Compound, Symmetry, Theory, Volume [Å³/atom]
Ce2N2Se, P-3m1, PET-OMat-S (machine-learned potential), 18.8